Calculated properties

## Cu (Fm-3m), Ag-C pair (Ag on Cu's site and interstitial C), 108-site supercell, 2.16 Å apart, sharing 4 host neighbours, C beside 5 Cu
DFT-r2SCAN results
shortest carbon-copper distance: 1.85 angstrom